Pt$_8$Al$_{21}$ in I4$_1$/a, Co-on-Pt substitution (10-fold site), 1 of 16 replaced / BLYP / density of states within about 0.4 eV of the Fermi level: 0.219 states/eV per atom
Mn$_4$CoNi$_3$ in Fmm2 / BLYP (remark: not the ground state; doubtful: it includes the strain energy of another functional's geometry) / energy of formation: 0.10 eV per atom
CrRu2 in Pnma, (010) surface, 8.0 Å film / vdW-DF2 / work function: 4.78 eV
ordered Ga$_{0.5}$Al$_{0.5}$BP$_2$ in Cm, neutral P antisite on the Ga site, 32-atom host supercell / r²SCAN / mean outward shift of the defect site's first shell of neighbours: 0.000 Å / largest shift of a host atom: 0.290 Å
Sc4RuInGa2 in R-3m, Zr substituting for Sc (14-fold site), 1 in 16 / HSEsol / density of states within about 0.4 eV of the Fermi level: 0.310 states/eV per atom
Ba$_2$LaO$_3$, (001)-cut slab, film thickness ~12 Å, plane indexed on the ordered lattice, Ca replacing the outermost Ba atoms / PBEsol / work function: 2.66 eV
CuAl5 in Pmmm, (110) surface, 11.2 Å film / LDA (remark: doubtful: it includes the strain energy of another functional's geometry) / surface energy: 0.98 J/m²
BaMg, (101)-cut slab, ≈12 Å thick, Ba → La substitution at the outermost Ba sites / r²SCAN / work function: 3.20 eV
β-Ga2O3 in C2/m, Ta substituting for Ga (4-fold site), 1 in 16 / PBEsol (remark: doubtful: the moment doesn't fit the electron count, so bands are partly filled on this k-mesh) / net spin moment of the cell: 0.889 μB / largest spin moment on one atom: 0.334 μB
RhCo$_3$Ni$_2$ in P3m1 / SevenNet-l3i5 (machine-learned potential) / elastic constant C44: 60.18 GPa / Poisson's ratio (Hill average): 0.345 / longitudinal speed of sound in a polycrystal: 5.794 km/s / transverse speed of sound in a polycrystal: 2.820 km/s / elastic Debye temperature: 416.1 K
(11-20)-oriented HfV$_3$C$_4$ surface in R-3m, film 4.5 angstroms in thickness / HSE06 / work function: 4.10 eV
ScHfN2 in R-3m, (11-20) surface, 6.3 Å film / r²SCAN+SOC / work function: 3.05 eV